## I-substituted NiSi₂(111) (Si-terminated, one Si → I, site depth 4.6 Å)
r²SCAN+rVV10 on rescaled rev-vdW-DF2 geometries results
remark: the same calculation in rev-vdW-DF2 missed its lab check on pure metals
E_f(I_Si) vs. HI(g) − 0.5 H₂(g) and solid Si: 4.75 eV

## one nitrogen atom incorporated substitutionally on the silicon sublattice of TiSi₂ (C54 phase) 0.5 Å below the Si/Ti-terminated (131) surface, axes a < b < c
BEEF-vdW on rescaled rev-vdW-DF2 geometries results
remark: the same calculation in rev-vdW-DF2 missed its lab check on pure metals; metastable, as a structure with a displaced host atom lies lower
energy change on replacing one silicon atom with nitrogen drawn from gaseous NH₃ less 3/2 H₂, the removed atom going to solid silicon: 1.16 eV
solute segregation energy (zero at the corresponding site 4.6 Å deep, negative where this site is more stable): -1.66 eV

## one oxygen atom incorporated on the silicon sublattice in the outermost plane of the silicon-terminated (021) face of ZrSi₂, axes c < a < b, O relaxes off the site
RPBE on rescaled rev-vdW-DF2 geometries results
remark: the same calculation in rev-vdW-DF2 missed its lab check on pure metals
O-for-Si substitutional energy with μ(O) = E(H₂O, gas) − E(H₂, gas) and μ(Si) = E(solid Si) per atom: -0.73 eV
solute segregation energy (zero at the corresponding site 5.6 Å deep, negative where this site is more stable): -2.35 eV

## F in place of one Si atom 4.5 Å below the Si-terminated hexagonal MoSi2(10-11) surface, F relaxes off the site
r²SCAN+rVV10 on rescaled rev-vdW-DF2 geometries results
remark: the same calculation in rev-vdW-DF2 missed its lab check on pure metals
E_f(F_Si) vs. HF(g) − 0.5 H₂(g) and solid Si: 3.26 eV

## Ru(10-10) slab with a single S-for-Ru substitution at 0.7 Å depth, S relaxes off the site
RPBE on rescaled rev-vdW-DF2 geometries results
remark: the same calculation in rev-vdW-DF2 missed its lab check on pure metals
S-for-Ru substitutional energy with μ(S) = E(H₂S, gas) − E(H₂, gas) and μ(Ru) = E(solid Ru) per atom: -0.74 eV
solute segregation energy (zero at the corresponding site 4.6 Å deep, negative where this site is more stable): -3.15 eV

## RhAl(110) slab with one Ti atom substituted at the Rh site 2.3 Å below its Al/Rh-terminated surface
r²SCAN+rVV10 on rescaled rev-vdW-DF2 geometries results
remark: the same calculation in rev-vdW-DF2 missed its lab check on pure metals
Ti_Rh defect formation energy with chemical potentials from solid Ti and solid Rh: 1.51 eV
solute segregation energy (zero at the corresponding site 4.3 Å deep, negative where this site is more stable): -1.03 eV

## single N-for-Ta substitution 3.3 Å under the terminating Si plane of TaSi₂(10-12), N relaxes off the site
RPBE on rescaled rev-vdW-DF2 geometries results
remark: the same calculation in rev-vdW-DF2 missed its lab check on pure metals
energy change on replacing one tantalum atom with nitrogen drawn from gaseous NH₃ less 3/2 H₂, the removed atom going to solid tantalum: 4.55 eV
solute segregation energy (zero at the corresponding site 4.2 Å deep, negative where this site is more stable): -0.71 eV

## Mg in place of one Pd atom 1.9 Å below the Pd(100) surface
BEEF-vdW on rescaled rev-vdW-DF2 geometries results
remark: the same calculation in rev-vdW-DF2 missed its lab check on pure metals
Mg_Pd defect formation energy with chemical potentials from solid Mg and solid Pd: -2.27 eV
solute segregation energy (zero at the corresponding site 3.9 Å deep, negative where this site is more stable): -0.10 eV

## P_Co in CoSi₂(110) (Co/Si-terminated, site depth 1.9 Å)
BEEF-vdW on rescaled rev-vdW-DF2 geometries results
remark: the same calculation in rev-vdW-DF2 missed its lab check on pure metals
substitution energy ΔE_sub (P source: PH₃ gas minus 3/2 H₂, Co sink: bulk ferromagnetic Co): 1.31 eV
solute segregation energy (zero at the corresponding site 3.8 Å deep, negative where this site is more stable): -0.16 eV

## N_Al point defect in the uppermost plane of the Al-terminated (110) facet of γ-TiAl, indices of the four-atom cell, N relaxes off the site
r²SCAN+rVV10 on rescaled rev-vdW-DF2 geometries results
remark: the same calculation in rev-vdW-DF2 missed its lab check on pure metals; the slab may have a lower magnetic state
energy change on replacing one aluminum atom with nitrogen drawn from gaseous NH₃ less 3/2 H₂, the removed atom going to solid aluminum: 0.55 eV
solute segregation energy (zero at the corresponding site 5.5 Å deep, negative where this site is more stable): -0.42 eV

## one titanium atom incorporated in MnP-type RhSi at the silicon lattice site 1.4 Å below the (011) surface terminated by silicon, axes b < a < c
r²SCAN+rVV10 on rescaled rev-vdW-DF2 geometries results
remark: the same calculation in rev-vdW-DF2 missed its lab check on pure metals
Ti_Si defect formation energy with chemical potentials from solid Ti and solid Si: 1.09 eV
solute segregation energy (zero at the corresponding site 4.2 Å deep, negative where this site is more stable): -0.04 eV

## Mg-substituted Al₃Ta(110) (Al-terminated, one Al → Mg, site depth 5.3 Å)
BEEF-vdW on rescaled rev-vdW-DF2 geometries results
remark: the same calculation in rev-vdW-DF2 missed its lab check on pure metals
Mg_Al defect formation energy with chemical potentials from solid Mg and solid Al: 1.00 eV

## Rh(100) slab with a single Ru-for-Rh substitution at 1.8 Å depth
RPBE on rescaled rev-vdW-DF2 geometries results
remark: the same calculation in rev-vdW-DF2 missed its lab check on pure metals
Ru_Rh defect formation energy with chemical potentials from solid Ru and solid Rh: -0.06 eV
solute segregation energy (zero at the corresponding site 3.7 Å deep, negative where this site is more stable): -0.13 eV

## Mo_Ni in NiSi(010) (Ni/Si-terminated, site depth 1.6 Å), axes b < a < c
r²SCAN+rVV10 on rescaled rev-vdW-DF2 geometries results
remark: the same calculation in rev-vdW-DF2 missed its lab check on pure metals
substitution energy ΔE_sub (Mo source: solid Mo, Ni sink: bulk ferromagnetic Ni): 1.16 eV
solute segregation energy (zero at the corresponding site 5.0 Å deep, negative where this site is more stable): -0.65 eV

## Ni substituting for one Al atom at a depth of 2.3 Å in Al-terminated θ-CuAl₂(001)
RPBE on rescaled rev-vdW-DF2 geometries results
remark: the same calculation in rev-vdW-DF2 missed its lab check on pure metals
E_f(Ni_Al) referenced to solid Al and FM bulk Ni: -0.15 eV
solute segregation energy (zero at the corresponding site 4.7 Å deep, negative where this site is more stable): -0.09 eV

## IrAl(110) slab with one Ge atom substituted at the Ir site 0.3 Å below its Al/Ir-terminated surface
r²SCAN+rVV10 on rescaled rev-vdW-DF2 geometries results
remark: the same calculation in rev-vdW-DF2 missed its lab check on pure metals
Ge_Ir defect formation energy with chemical potentials from solid Ge and solid Ir: 1.07 eV
solute segregation energy (zero at the corresponding site 4.4 Å deep, negative where this site is more stable): -2.58 eV